{"compound": "Ni3Mn7", "space_group": "No. 12", "method": "PBEsol", "remark": "not the ground state; doubtful", "mean atomic volume [Å³/atom]": 10.6}
{"compound": "ordered BiSn0.5Ge0.5SbTe4", "space_group": "No. 6", "method": "vdW-DF2", "electron effective mass m* [m0]": 0.11}